Computed values

When zirconium at the (10-12)[1-210] symmetric tilt grain boundary in hcp ruthenium (0.69 nm² per solute atom) is calculated with DFT-PBEsol (remark: the same calculation in r2SCAN missed its lab check), the solute binding energy at the most stable site relative to a substitutional site in bulk Ru, negative if bound is -1.04 eV.
When Co at the coincidence interface of Ru(0001) with N-terminated wurtzite AlN(000-1) (one solute atom per 0.76 nm², matched at 4:3 surface cells, rotated by 30°, AlN strained by 0.5% and 0.5%) is calculated with DFT-r2SCAN (remark: not checked against measurements; an idealized interface, with no sites tried inside the AlN), the solute binding energy at the most stable site relative to a substitutional site in bulk Ru, negative if bound is -0.41 eV.
We ran DFT-r2SCAN on Ta at the coincidence interface of Ru(0001) with Ta-terminated WC-type TaN(0001) (substituting on the most open Ru site, one solute atom per 1.01 nm², matched at 16:13 surface cells, rotated by 13.9°, TaN strained by 2.2% and 2.2%) (remark: not checked against measurements; an idealized interface, with no sites tried inside the TaN) and found that its E_seg vs. substitutional solute in bulk Ru (E_seg < 0: segregation favored) is 0.16 eV.
We ran r²SCAN+rVV10 on Cu solute at the Ru(0001)∥BLG coincidence-lattice interface (substituting on the most compressed Ru site, one solute atom per 0.82 nm², matched at 13:16 surface cells, rotated by 13.9°, graphene strained by -1% and -1%) (remark: not checked against measurements; an idealized interface, with no sites tried inside the graphene) and found that its E_seg vs. substitutional solute in bulk Ru (E_seg < 0: segregation favored) is -0.59 eV.
When Zn at the coincidence interface between Ru(0001) and β-Si3N4(0001) (one solute atom per 1.58 nm², with Si3N4 strained 2.6% and 2.6% to fit a 25:3 surface-cell match at 30° rotation) is calculated with DFT-r2SCAN (remark: not checked against measurements; an idealized interface, with no sites tried inside the Si3N4), the solute binding energy at the most stable site relative to a substitutional site in bulk Ru, negative if bound is -1.13 eV.
We ran DFT-r2SCAN on aluminum at the coincidence-lattice interface of ruthenium (0001) with the nitrogen-terminated (111) face of TiN (substitutional on Ru (0.8 Å from the interface plane, one solute per 1.01 nm²), 16:13 commensurate cells, misorientation 13.9°, TiN strains 0.3% and 0.3%) (remark: not checked against measurements; an idealized interface, with no sites tried inside the TiN) and found that its E_seg vs. substitutional solute in bulk Ru (E_seg < 0: segregation favored) is -0.86 eV.
We ran DFT-PBEsol on Mn at the Ru(0001)/Si-terminated 3C-SiC(111) coincidence interface (one solute atom per 0.76 nm², with SiC strained 1.4% and 1.4% to fit a 4:3 surface-cell match at 30° rotation) (remark: not checked against measurements; an idealized interface, with no sites tried inside the SiC) and found that its solute binding energy at the most stable site relative to a substitutional site in bulk Ru, negative if bound is -0.10 eV.
We ran DFT-r2SCAN on P at the Ru(0001)/O-terminated α-quartz SiO2(0001) coincidence interface (solute at the most compressed of the Ru sites, 0.82 nm² of interface per solute, matching 13:4 surface unit cells, rotated 13.9°, SiO2 at -0.9% and -0.9% strain) (remark: not checked against measurements; an idealized interface, with no sites tried inside the SiO2) and found that its E_seg vs. substitutional solute in bulk Ru (E_seg < 0: segregation favored) is -1.29 eV.